DFT results

tetragonal Au4CaPdPt [No. 119] by r2SCAN+SOC => density of states within about 0.4 eV of the Fermi level 0.403 states/eV per atom, energy of mixing from CaPd2Au4 and CaPt2Au4 in the I4/mmm structure -0.712 meV/atom
monoclinic PdSe2 [No. 14], tellurium substitutional on selenium (Te_Se), with 6.25% tellurium by r2SCAN+rVV10 => lattice constant a 4.205 Å, lattice constant b 5.749 Å, lattice constant c 5.912 Å, mean distance from the doped site to its 3 nearest neighbours 2.574 Å, change in volume per atom 1.603 %
ThCr2Si2-type BaRu2As2 [I4/mmm], (101) surface, 3.9 Å film by PBEsol => ionization potential 4.32 eV
monoclinic S6Sb3Sc [No. 11], indium substitutional on scandium (In_Sc), substitution level 1/4 by r2SCAN+D3(BJ) => lattice constant a 10.96 Å, lattice constant b 3.729 Å, lattice constant c 11.63 Å, mean distance from the doped site to its 8 nearest neighbours 2.846 Å, change in volume per atom 1.081 %
trigonal S8TiVZr2 [No. 164], neutral interstitial hydrogen (H_i), 36-atom supercell by r2SCAN+D3(BJ) (remark: doubtful: the moment doesn't fit the electron count, so bands are partly filled on this k-mesh) => net spin moment of the cell 3.209 μB, largest spin moment on one atom 1.365 μB
(10-10)-oriented hexagonal AlMgY surface [No. 194], t_film = 17.4 Å by r2SCAN => calculated band gap 0.00 eV
rhombohedral Sb2Se2Te [No. 160], silicon substitutional on tellurium (Si_Te), with 14.3% silicon by rVV10 => calculated gap between filled and empty levels 0.019 eV
tetragonal Al4Ba [No. 139], potassium substitutional on barium (K_Ba), with 20% potassium by MS2 => density of states within about 0.4 eV of the Fermi level 0.239 states/eV per atom